Simulation summary

With r²SCAN, we obtain for the (100) surface of BaCa(CO3)2 [P21/m] (ending in O over 2 O) a Δz of surface O (positive away from the slab center) of -0.09 Å.
Calculations on the (001) surface plane of Hf$_{3}$P$_{2}$ [Pnma] (terminated by a half-occupied layer of P over Hf) with r²SCAN yield a Δz of surface P (positive away from the slab center) of -0.23 Å.
With r²SCAN, we obtain for the (110) surface plane of CdO$_{4}$Pd$_{3}$ [Pm-3n] (terminated by a half-occupied layer of CdO$_{2}$ over Pd) a Δz of surface Cd (positive away from the slab center) of -0.22 Å and a Δz of surface O (positive away from the slab center) of -0.12 Å.
With r²SCAN+U+rVV10, we obtain for the (10-1) surface plane of Cl$_{7}$CsTi$_{2}$ [P2$_{1}$/m] (terminated by Cl over 2 Cl) a Δz of surface Cl (positive away from the slab center) of 0.02 Å.
With r²SCAN, we obtain for the (110) surface of Sc2CuAl [P4/mmm] (ending in Sc2CuAl over Sc2CuAl) a Δz of surface Sc (positive away from the slab center) of 0.06 Å, a Δz of surface Cu (positive away from the slab center) of -0.25 Å and a Δz of surface Al (positive away from the slab center) of -0.05 Å.
With r²SCAN+rVV10, we obtain for the (010) surface of Y5PtBi2 [Pnma] (ending in Bi over Y) a Δz of surface Bi (positive away from the slab center) of 0.01 Å.
Calculations on the (110) surface of HgZn3Te4 [Pmn21] (ending in HgTe over ZnTe) with r²SCAN+rVV10 yield a Δz of surface Te (positive away from the slab center) of 0.11 Å and a Δz of surface Hg (positive away from the slab center) of -0.61 Å.
With r²SCAN, we obtain for the (10-1) surface plane of monoclinic Ge$_{2}$LaPt$_{2}$ [P2$_{1}$/c] (terminated by a half-occupied layer of Pt over Pt, LaGe, Ge, Ge, LaGe, Pt, 2 Pt and Pt) a Δz of surface Pt (positive away from the slab center) of -0.21 Å.
With r²SCAN, we obtain for the (10-10) surface plane of hcp cobalt [P6$_{3}$/mmc] (terminated by Co over Co) a Δz of surface Co (positive away from the slab center) of -0.08 Å.
Calculations on the (0001) surface plane of 1T-vanadium disulfide (terminated by S over V) with r²SCAN+rVV10 yield a Δz of surface S (positive away from the slab center) of 0.01 Å.
Calculations on the (001) surface plane of B$_{4}$La$_{2}$Ni$_{5}$ [C2/m] (terminated by a half-occupied layer of Ni over La) with r²SCAN yield a Δz of surface Ni (positive away from the slab center) of -0.23 Å.
Calculations on the (11-20) surface plane of Ni$_{2}$O$_{6}$Sr$_{3}$ [R-3c] (terminated by 2 Sr over 2 O) with r²SCAN+U yield a Δz of surface Sr (positive away from the slab center) of -0.16 Å.
With r²SCAN+rVV10, we obtain for the (012) surface plane of AsSbSe$_{3}$ [P2$_{1}$/m] (terminated by Se over Se and Sb) a Δz of surface Se (positive away from the slab center) of 0.62 Å.
Calculations on the (103) surface plane of NiPd$_{2}$Zn$_{3}$ [P4/mmm] (terminated by NiPd$_{2}$Zn$_{3}$ over NiPd$_{2}$Zn$_{3}$) with r²SCAN yield a Δz of surface Zn (positive away from the slab center) of 0.08 Å, a Δz of surface Pd (positive away from the slab center) of -0.07 Å and a Δz of surface Ni (positive away from the slab center) of -0.24 Å.
Calculations on the (110) surface of MgCd2Se2S [Cmc21] (ending in MgCdSeS over CdSe) with r²SCAN+rVV10 yield a Δz of surface Se (positive away from the slab center) of 0.19 Å, a Δz of surface Cd (positive away from the slab center) of -0.45 Å, a Δz of surface S (positive away from the slab center) of 0.10 Å and a Δz of surface Mg (positive away from the slab center) of -0.47 Å.
With r²SCAN+U, we obtain for the (101) surface plane of CrF$_{5}$Rb$_{2}$ [Pnma] (terminated by Rb over 2 F) a Δz of surface Rb (positive away from the slab center) of -0.21 Å.
Calculations on the (001) surface of Zn2P2S6 [C2/m] (ending in 3 S over P) with r²SCAN+rVV10 yield a Δz of surface S (positive away from the slab center) of 0.01 Å.
Calculations on the (21-31) surface plane of La$_{6}$MoO$_{12}$ [R-3] (terminated by O over O and 2 O) with r²SCAN yield a Δz of surface O (positive away from the slab center) of -0.40 Å.
Calculations on the (101) surface plane of potassium strontium phosphate (KSrPO$_{4}$) [Pnma] (terminated by 2 O over K) with r²SCAN yield a Δz of surface O (positive away from the slab center) of -0.12 Å.
Calculations on the (10-1) surface plane of S$_{5}$Sc$_{6}$Se [C2/m] (terminated by S5Sc6Se over S5Sc6Se) with r²SCAN yield a Δz of surface Se (positive away from the slab center) of 0.30 Å.
With r²SCAN, we obtain for the (10-1) surface plane of silver(I) carbonate (Ag$_{2}$CO$_{3}$) [P2$_{1}$/m] (terminated by 2 O over C) a Δz of surface O (positive away from the slab center) of 0.00 Å.
Calculations on the (110) surface of NpPt [Cmcm] (ending in Pt over Np) with r²SCAN yield a Δz of surface Pt (positive away from the slab center) of -0.28 Å.
Calculations on the (131) surface plane of IrMn$_{5}$ [Cmmm] (terminated by IrMn5 over IrMn5) with r²SCAN yield a Δz of surface Ir (positive away from the slab center) of -0.14 Å.
Calculations on the (11-2) surface plane of Sn$_{2}$SrZn$_{2}$ [P2$_{1}$/m] (terminated by ZnSn over Zn) with r²SCAN yield a Δz of surface Sn (positive away from the slab center) of 0.25 Å and a Δz of surface Zn (positive away from the slab center) of -0.26 Å.
With r²SCAN, we obtain for the (001) surface plane of B$_{2}$Fe$_{5}$P [I4/mcm] (terminated by a half-occupied layer of P over 2 Fe) a Δz of surface P (positive away from the slab center) of -0.07 Å.
With r²SCAN+rVV10, we obtain for the (10-1) surface of C5H4N2O5Pb [P21/c] (ending in H (out of CHN) over half a plane of Pb2H2O2, CN (out of CHN) and H2O2) a Δz of surface H (positive away from the slab center) of 0.12 Å.
With r²SCAN, we obtain for the (110) surface plane of B$_{2}$CsNbO$_{6}$ [Pmn2$_{1}$] (terminated by B over 2 O) a Δz of surface B (positive away from the slab center) of -0.05 Å.
With r²SCAN, we obtain for the (110) surface plane of Ta$_{3}$W [Cmcm] (terminated by 2 Ta over TaW) a Δz of surface Ta (positive away from the slab center) of -0.16 Å.
Calculations on the (100) surface plane of MgO$_{4}$Sc$_{2}$ [Fd-3m] (terminated by a half-occupied layer of Mg over Sc$_{2}$O$_{4}$) with r²SCAN yield a Δz of surface Mg (positive away from the slab center) of -1.02 Å.
Calculations on the (0001) surface plane of tantalum(IV) sulfide (TaS$_{2}$) [R-3m] (terminated by S over Ta, S and S) with r²SCAN+rVV10 yield a Δz of surface S (positive away from the slab center) of 0.01 Å.
Calculations on the (103) surface plane of Ge$_{2}$Mn$_{2}$U [I4/mmm] (terminated by Mn over Ge) with r²SCAN yield a Δz of surface Mn (positive away from the slab center) of -0.16 Å.
Calculations on the (110) surface plane of elpasolite-type F$_{6}$H$_{8}$InN$_{2}$Na (terminated by 2 F over 2 H) with r²SCAN yield a Δz of surface F (positive away from the slab center) of -0.19 Å.